ordered Hf₀.₂₅Zr₀.₅Ti₀.₂₅O₂ (space group No. 21), neutral O-site vacancy (next to 1 Ti and 2 Zr), calculated in a cell of 36 atoms
functional: HSE
theoretical maximum gap around the Fermi energy: 3.099 eV
theoretical energy separation between the highest filled and lowest empty states: 1.536 eV